1. GaN(10-10) surface with one terminal Ga-F bond per top-layer Ga and one terminal N-H bond per top-layer N, etch step *Ga + *NH + HF(g) + NH3(g) → *Ga-F + *NH-H + NH3(g) (HF splitting its H-F bond over Ga and NH, with NH3 as the proton's relay), in-plane cell area of 0.99 nm²: r²SCAN+rVV10 (remark: the saddle covers only a later part of the step) out-of-plane dipole change per cell at the transition state (relative to the surface before reaction, positive outwards) 0.41 e Å